Simulation summary

Crystal & Symmetry & Functional & r2SCAN band gap with spin-orbit coupling [eV] \\
\hline
CdCaLi$_2$Sb$_2$ & Pmc2$_1$ & r2SCAN + SOC & 0.57 \\